| formula | symmetry | functional | result |
|---|---|---|---|
| LaNi3Zn2 | Cmmm | GGA-PBEsol | density of states within about 0.2 eV of the Fermi level 0.627 states/eV per atom; shear modulus (Hill average) 49.09 GPa; Young's modulus (Hill average) 130.1 GPa; Drude plasma energy (mean over directions) 4.169 eV; resistivity times mean free path, ρλ (mean over directions) 11.71 10⁻¹⁶ Ω m²; Poisson's ratio (Hill average) 0.325 |
| ZnCuCa₂ | R3m | rVV10+SOC | density of states within about 0.2 eV of the Fermi level 0.671 states/eV per atom |
| Au₅W | Cmmm | OFR2 | density of states within about 0.2 eV of the Fermi level 0.772 states/eV per atom |
| NbZr | Pm-3m | GGA-PBEsol | density of states within about 0.2 eV of the Fermi level 1.879 states/eV per atom; mean Fermi velocity 4.273 10⁵ m/s |